| crystal | system | functional | remark | result |
|---|---|---|---|---|
| gas-phase oxidative-addition pathway from RhCl(CO) + N2H4 to Rh(NH2)2Cl(CO) | - | transition-state theory with Eckart tunneling on ωB97M-V//ωB97X-D3(BJ) | this method missed its lab check on rates; part of the path wasn't followed, so the barrier may be higher; needs a change of spin, so may be far slower; a far lower saddle may exist; may be far slower at low pressure; another path may be far faster | log_10 P_rxn per collision (triplet PES, T = 100 °C, high-pressure limit) -14.4; log_10 P_rxn per collision (triplet PES, T = 200 °C, high-pressure limit) -12.2; log_10 P_rxn per collision (triplet PES, T = 300 °C, high-pressure limit) -10.8; log_10 P_rxn per collision (triplet PES, T = 400 °C, high-pressure limit) -9.8 |
| hydroxylated m-ZrO2(-111) with 4.5 bridging OH/nm² | reaction O-H* + MoO2Cl2 → O-MoO2Cl* + HCl at a full inhibitor layer of butanethiol (bound by BuSH + OH* → C4H9S* + H2O; 3.0 per nm²), 1.33 nm² periodic slab, gas held at 10 Pa | transition-state theory on HSE06-D3(BJ)//r²SCAN+rVV10 | not checked against measurements; from a constrained structure, not a true saddle; the products lie above the transition state; with estimated vibrations | lg of the reactive collision probability at the surface at 400 °C 0.0 |
| gas-phase conversion of TiF4 to Ti(SiCl3)F3 via silylation by SiHCl3 with release of HF | - | transition-state theory with Eckart tunneling on ωB97M-V//ωB97X-D3(BJ) | not checked against measurements | log10 P_rxn (per collision, T = 100 °C, high-pressure limit) -35.7; log10 P_rxn (per collision, T = 200 °C, high-pressure limit) -29.1; log10 P_rxn (per collision, T = 300 °C, high-pressure limit) -24.9; log10 P_rxn (per collision, T = 400 °C, high-pressure limit) -21.9 |
| a-MoO3 with 4.1 OH/nm² (Mo native oxide model) | reaction OH* + Hacac → acac* + H2O (Hacac = acetylacetone (enol)), 1.46 nm² periodic slab, gas held at 10 Pa | transition-state theory on rev-vdW-DF2//r²SCAN+rVV10 | this method missed its lab check on sticking probabilities; one patch of a glass that a learned potential made | lg of the reactive collision probability at the surface at 250 °C -2.1 |
| amorphous Al2O3 with 7.2×10¹⁴ OH/cm² | reaction O-H* + MoOCl4 → O-MoOCl3* + HCl at a full inhibitor layer of acetylacetone (enol) (bound by Hacac + OH* → C5H7O2* + H2O; 3.6 per nm²), 1.11 nm² periodic slab, gas held at 10 Pa | transition-state theory on r²SCAN+rVV10 | not checked against measurements; from a constrained structure, not a true saddle; one patch of a glass that a learned potential made; the slab has a lower form; with estimated vibrations | lg of the reactive collision probability at the surface at 400 °C -13.6 |
| amorphous HfO2 with 6.7×10¹⁴ OH/cm² | reaction O-H* + Ta(NMe2)5 → O-Ta(NMe2)4* + HNMe2 (Ta(NMe2)5 = pentakis(dimethylamido)tantalum), 1.19 nm² periodic slab, gas held at 10 Pa | transition-state theory on HSE06-D3(BJ)//r²SCAN+rVV10 | r2SCAN+rVV10 missed its lab check on sticking probabilities; a lower, reacted state exists; an upper limit; no saddle was found; one patch of a glass that a learned potential made | lg of the reactive collision probability at the surface at 250 °C 0.0 |
| gas-phase conversion of ScBr3 to Sc(SiH3)Br2 via silylation by Si2H6 with release of SiH3Br | - | transition-state theory with Eckart tunneling on ωB97M-V//ωB97X-D3(BJ) | not checked against measurements | log10 P_rxn (per collision, T = 100 °C, high-pressure limit) -18.8; log10 P_rxn (per collision, T = 200 °C, high-pressure limit) -15.9; log10 P_rxn (per collision, T = 300 °C, high-pressure limit) -14.0; log10 P_rxn (per collision, T = 400 °C, high-pressure limit) -12.6 |
| methyl-functionalized amorphous SiO2 (model of SiOCH) with 2.8 Si-CH3/nm² and 1.4 OH/nm² | reaction O-H* + Hf(NMe2)4 → O-Hf(NMe2)3* + HNMe2 (Hf(NMe2)4 = tetrakis(dimethylamido)hafnium), 1.45 nm² periodic slab, gas held at 10 Pa | transition-state theory on ωB97M-V//r²SCAN+rVV10 | r2SCAN+rVV10 missed its lab check on sticking probabilities; an upper limit; no saddle was found; one patch of a glass that a learned potential made; the slab may have a lower form | lg of the reactive collision probability at the surface at 250 °C 0.0 |
| clean molybdenum (110) surface | reaction MoCl5 → MoCl4* + Cl* at a full inhibitor layer of thiophene (bound by thiophene → C4H4S*; 2.6 per nm²), less one molecule per cell,, 1.54 nm² periodic slab, gas held at 10 Pa | transition-state theory on rev-vdW-DF2//r²SCAN+rVV10 | not checked against measurements; an upper limit; with estimated vibrations | lg of the reactive collision probability at the surface at 400 °C 0.0 |
| gas-phase oxidative-addition pathway from Co(CO)2(NO) + CH3OH to CoH(CH3O)(CO)2(NO) | - | transition-state theory with Eckart tunneling on ωB97M-V//ωB97X-D3(BJ) | this method missed its lab check on rates; spin-contaminated; may be far slower at low pressure | log10 P_rxn (per collision, T = 100 °C, high-pressure limit) -24.4; log10 P_rxn (per collision, T = 200 °C, high-pressure limit) -20.4; log10 P_rxn (per collision, T = 300 °C, high-pressure limit) -17.7; log10 P_rxn (per collision, T = 400 °C, high-pressure limit) -15.9 |
| bimolecular gas-phase exchange SiHCl3 + SiH(CH3)3 → SiH2Cl2 + SiCl(CH3)3 | - | transition-state theory with Eckart tunneling on ωB97M-V//ωB97X-D3(BJ) | not checked against measurements | log10 P_rxn (per collision, T = 100 °C, high-pressure limit) -27.1; log10 P_rxn (per collision, T = 200 °C, high-pressure limit) -22.5; log10 P_rxn (per collision, T = 300 °C, high-pressure limit) -19.5; log10 P_rxn (per collision, T = 400 °C, high-pressure limit) -17.4 |
| amorphous Si3N4, surface groups: 4.3 NH2/nm² + 4.3 NH/nm² | reaction N-H* + HfCp(NMe2)3 → N-Hf(C5H5)(NMe2)2* + HNMe2 (HfCp(NMe2)3 = (cyclopentadienyl)tris(dimethylamido)hafnium) at a full inhibitor layer of methanesulfonic acid (bound by MeSO3H + NH2* → CH3SO3* + NH3; 3.4 per nm²), less one molecule per cell,, 1.16 nm² periodic slab, gas held at 10 Pa | transition-state theory on optB88-vdW//r²SCAN+rVV10 | not checked against measurements; its edge-sharing tetrahedra may be unusually reactive; no saddle was found; one patch of a glass that a learned potential made; the products lie above the transition state; the slab has a lower form; with estimated vibrations | lg of the reactive collision probability at the surface at 250 °C -16.8 |
| gas-phase reaction HfI4 + Si(OH)3(Si(OH)3) → Hf(Si(OH)3)I3 + SiI(OH)3 | second reactant: a molecular model of an oxygen vacancy, which is an Si-Si bond; surface modeled: silica | transition-state theory with Eckart tunneling on ωB97M-V//ωB97X-D3(BJ) | not checked against measurements; the pair has a much lower bound form, so the molecule may stay on the site instead; another of the model's groups binds in the highest saddle, which may lie too low | log10 P_rxn (per collision, T = 100 °C, high-pressure limit) -13.5; log10 P_rxn (per collision, T = 200 °C, high-pressure limit) -12.1; log10 P_rxn (per collision, T = 300 °C, high-pressure limit) -11.2; log10 P_rxn (per collision, T = 400 °C, high-pressure limit) -10.5 |
| gas-phase reaction MoF5 + HI → MoF4I + HF | - | transition-state theory with Eckart tunneling on ωB97M-V//ωB97X-D3(BJ) | this method missed its lab check on rates | log10 P_rxn (per collision, T = 100 °C, high-pressure limit) -6.7; log10 P_rxn (per collision, T = 200 °C, high-pressure limit) -6.2; log10 P_rxn (per collision, T = 300 °C, high-pressure limit) -5.8; log10 P_rxn (per collision, T = 400 °C, high-pressure limit) -5.5 |
| gas-phase silylation Ru(EtCp)(dmpd) + SiH4 → Ru(SiH3)(dmpd) + EtCpH | EtCpH: 1-ethylcyclopentadiene, dmpd: 2,4-dimethylpentadienyl | transition-state theory with Eckart tunneling on ωB97M-V//ωB97X-D3(BJ) | not checked against measurements; in ωB97M-V at 300 °C it's limited by the products' separation, so only an upper bound; part of the path wasn't followed, so the barrier may be higher | log10 P_rxn (per collision, T = 100 °C, high-pressure limit) -34.4; log10 P_rxn (per collision, T = 200 °C, high-pressure limit) -26.4; log10 P_rxn (per collision, T = 300 °C, high-pressure limit) -21.2; log10 P_rxn (per collision, T = 400 °C, high-pressure limit) -17.6 |
| gas-phase reaction Zr(N(CH3)2)4 + SiH3NHSiH3 → Zr(N(SiH3)2)(N(CH3)2)3 + HN(CH3)2 | second reactant: a molecular model of an imide bridge; surface modeled: silicon nitride | transition-state theory with Eckart tunneling on ωB97M-V//ωB97X-D3(BJ) | not checked against measurements; overstated, as the saddle lies below the reactants | log10 P_rxn (per collision, T = 100 °C, high-pressure limit) -6.5; log10 P_rxn (per collision, T = 200 °C, high-pressure limit) -6.6; log10 P_rxn (per collision, T = 300 °C, high-pressure limit) -6.6; log10 P_rxn (per collision, T = 400 °C, high-pressure limit) -6.5 |
| clean TiN (100) facet | reaction [C2H3O2]* + Ru(EtCp)(dmpd) → dmpd* + [C2H3O2]Ru(EtCp)* (Ru(EtCp)(dmpd) = (2,4-dimethylpentadienyl)(ethylcyclopentadienyl)ruthenium) at a full inhibitor layer of acetic acid (bound by AcOH → C2H3O2* + ½ H2; 5.6 per nm²), 1.78 nm² periodic slab, gas held at 10 Pa | transition-state theory on rev-vdW-DF2//r²SCAN+rVV10 | not checked against measurements; from a constrained structure, not a true saddle; with estimated vibrations | lg of the reactive collision probability at the surface at 250 °C -57.7 |
| bare W(110) | reaction Hf(NO3)4 → HfN4O12* (with its ring open) at a full inhibitor layer of aniline (bound by aniline → C6H6N* + ½ H2; 2.0 per nm²), 1.48 nm² cell, gas at 10 Pa | transition-state theory on optB88-vdW//r²SCAN+rVV10 | not checked against measurements; from a constrained structure, not a true saddle; with estimated vibrations | lg of the reactive collision probability at the surface at 250 °C 0.0 |
| gas-phase protolysis WOCl4 + (CH3)2NNH2 → WO(CH3N(CH3)NH)Cl3 + HCl | - | transition-state theory with Eckart tunneling on ωB97M-V//ωB97X-D3(BJ) | this method missed its lab check on rates; overstated, as the saddle lies below the reactants | log10 P_rxn (per collision, T = 100 °C, high-pressure limit) -2.1; log10 P_rxn (per collision, T = 200 °C, high-pressure limit) -3.0; log10 P_rxn (per collision, T = 300 °C, high-pressure limit) -3.6; log10 P_rxn (per collision, T = 400 °C, high-pressure limit) -3.9 |
| bimolecular gas-phase exchange SiCl4 + Al(CH3)3 → SiCl3CH3 + Al(CH3)2Cl | - | transition-state theory with Eckart tunneling on ωB97M-V//ωB97X-D3(BJ) | not checked against measurements | log10 P_rxn (per collision, T = 100 °C, high-pressure limit) -16.3; log10 P_rxn (per collision, T = 200 °C, high-pressure limit) -14.0; log10 P_rxn (per collision, T = 300 °C, high-pressure limit) -12.5; log10 P_rxn (per collision, T = 400 °C, high-pressure limit) -11.5 |
| gas-phase reaction Si(CH3)3(N(CH3)2) + SiF(OSiH3)3 → SiF(CH3)3 + Si(OSiH3)3(N(CH3)2) | second reactant: a molecular model of a fluoride; surface modeled: silica | transition-state theory with Eckart tunneling on ωB97M-V//ωB97X-D3(BJ) | not checked against measurements | log10 P_rxn (per collision, T = 100 °C, high-pressure limit) -18.8; log10 P_rxn (per collision, T = 200 °C, high-pressure limit) -16.7; log10 P_rxn (per collision, T = 300 °C, high-pressure limit) -15.2; log10 P_rxn (per collision, T = 400 °C, high-pressure limit) -14.1 |
| gas-phase reaction Si(CH3)3(OCH3) + SiH(NH2)3 → SiH(CH3)3 + Si(NH2)3(OCH3) | second reactant: a molecular model of a hydride on nitride; surface modeled: silicon nitride | transition-state theory with Eckart tunneling on ωB97M-V//ωB97X-D3(BJ) | not checked against measurements | log10 P_rxn (per collision, T = 100 °C, high-pressure limit) -22.0; log10 P_rxn (per collision, T = 200 °C, high-pressure limit) -18.9; log10 P_rxn (per collision, T = 300 °C, high-pressure limit) -16.8; log10 P_rxn (per collision, T = 400 °C, high-pressure limit) -15.4 |
| amorphous Ta2O5 with 4.7×10¹⁴ OH/cm² | reaction [C6H6N]* + MoCl5 → Cl* + [C6H6N]MoCl4 at a full inhibitor layer of aniline (bound by aniline + OH* → C6H6N* + H2O; 3.9 per nm²), less one molecule per cell,, 1.27 nm² periodic slab, gas held at 10 Pa | transition-state theory on r²SCAN+rVV10 | not checked against measurements; an unconfirmed saddle; one patch of a glass that a learned potential made; the slab has a lower form; with estimated vibrations | lg of the reactive collision probability at the surface at 400 °C -0.9 |
| gas-phase reaction MoOCl4 + cyclo[CH2SiH2CH2SiH2] → MoO(CH2SiH2CH2SiH2Cl)Cl3 | second reactant: a molecular model of a carbosilane ring of two Si; surface modeled: a low-k organosilicate | transition-state theory with Eckart tunneling on ωB97M-V//ωB97X-D3(BJ) (ωB97X-V for some structures) | not checked against measurements | log10 P_rxn (per collision, T = 100 °C, high-pressure limit) -20.8; log10 P_rxn (per collision, T = 200 °C, high-pressure limit) -17.6; log10 P_rxn (per collision, T = 300 °C, high-pressure limit) -15.5; log10 P_rxn (per collision, T = 400 °C, high-pressure limit) -14.0 |
| gas-phase protolysis Rh(Me-amd)(CO)2 + CH3OH → Rh(CH3O)(CO)2 + HMe-amd | HMe-amd: N,N'-dimethylacetamidine, Me-amd: N,N'-dimethylacetamidinate | transition-state theory with Eckart tunneling on ωB97M-V//ωB97X-D3(BJ) | this method missed its lab check on rates; in ωB97M-V at 300 °C it's limited by the products' separation, so only an upper bound | log10 P_rxn (per collision, T = 100 °C, high-pressure limit) -15.8; log10 P_rxn (per collision, T = 200 °C, high-pressure limit) -12.0; log10 P_rxn (per collision, T = 300 °C, high-pressure limit) -9.6; log10 P_rxn (per collision, T = 400 °C, high-pressure limit) -8.0 |
| formation of SiH(CH3)2 and H2O from SiH2(CH3)2 and OH via gas-phase abstraction | - | transition-state theory with Eckart tunneling on ωB97M-V//ωB97X-D3(BJ) | overstated, as the saddle lies below the reactants | log10 P_rxn (per collision, T = 100 °C, high-pressure limit) -1.5; log10 P_rxn (per collision, T = 200 °C, high-pressure limit) -1.7; log10 P_rxn (per collision, T = 300 °C, high-pressure limit) -1.8; log10 P_rxn (per collision, T = 400 °C, high-pressure limit) -1.8 |
| (0001)-oriented hexagonal La2O3 with a hydroxyl-terminated surface carrying 10.0 OH sites per nm² | reaction OH* + aniline → NHPh* + H2O, 1.20 nm² periodic slab, gas held at 10 Pa | transition-state theory on rev-vdW-DF2//r²SCAN+rVV10 | this method missed its lab check on sticking probabilities; the slab has a lower form; the surface has many forms, and lower ones may exist | lg of the reactive collision probability at the surface at 250 °C -7.7 |
| insertion reaction SiH(CH3)3 + SiH2 → CH3SiH2SiH(CH3)CH3 in the gas phase | - | transition-state theory with Eckart tunneling on ωB97M-V//ωB97X-D3(BJ) | this method missed its lab check on rates; may be far slower at low pressure | log10 P_rxn (per collision, T = 100 °C, high-pressure limit) -11.4; log10 P_rxn (per collision, T = 200 °C, high-pressure limit) -10.0; log10 P_rxn (per collision, T = 300 °C, high-pressure limit) -9.1; log10 P_rxn (per collision, T = 400 °C, high-pressure limit) -8.4 |
| gas-phase reaction MoOCl4 + CH3OH → MoO(CH3O)Cl3 + HCl | - | transition-state theory with Eckart tunneling on ωB97M-V//ωB97X-D3(BJ) | this method missed its lab check on rates | log10 P_rxn (per collision, T = 100 °C, high-pressure limit) -5.6; log10 P_rxn (per collision, T = 200 °C, high-pressure limit) -5.4; log10 P_rxn (per collision, T = 300 °C, high-pressure limit) -5.3; log10 P_rxn (per collision, T = 400 °C, high-pressure limit) -5.2 |
| the gas-phase ligand exchange WCl5 + SiH3N(CH3)2 → W(N(CH3)2)Cl4 + SiH3Cl | - | transition-state theory with Eckart tunneling on ωB97M-V//ωB97X-D3(BJ) | not checked against measurements; overstated, as the saddle lies below the reactants; strong spin-orbit coupling is left out | log10 P_rxn (per collision, T = 100 °C, high-pressure limit) -6.7; log10 P_rxn (per collision, T = 200 °C, high-pressure limit) -6.8; log10 P_rxn (per collision, T = 300 °C, high-pressure limit) -6.8; log10 P_rxn (per collision, T = 400 °C, high-pressure limit) -6.7 |
| amorphous TiO2 with 4.1×10¹⁴ OH/cm² | reaction [C6H6N]* + Ti(NMe2)4 → NMe2* + [C6H6N]Ti(NMe2)3 (Ti(NMe2)4 = tetrakis(dimethylamido)titanium) at a full inhibitor layer of aniline (bound by aniline + OH* → C6H6N* + H2O; 2.7 per nm²), less one molecule per cell,, 1.46 nm² periodic slab, gas held at 10 Pa | transition-state theory on HSE06-D3(BJ)//r²SCAN+rVV10 | not checked against measurements; no saddle was found; one patch of a glass that a learned potential made; the products lie above the transition state; with estimated vibrations | lg of the reactive collision probability at the surface at 250 °C -2.1 |
| the gas-phase ligand exchange GeH4 + AlCl3 → GeH3Cl + AlHCl2 | - | transition-state theory with Eckart tunneling on ωB97M-V//ωB97X-D3(BJ) | not checked against measurements | log10 P_rxn (per collision, T = 100 °C, high-pressure limit) -14.7; log10 P_rxn (per collision, T = 200 °C, high-pressure limit) -12.3; log10 P_rxn (per collision, T = 300 °C, high-pressure limit) -10.7; log10 P_rxn (per collision, T = 400 °C, high-pressure limit) -9.6 |